Simulation summary

PBEsol gives SrIn2Pb2 in I4/mmm, #139 a computed bandgap energy of 0.00 eV.
r2SCAN+rVV10 predicts that Rb3GeS3 in C2/m, #12 has a computed bandgap energy of 2.73 eV.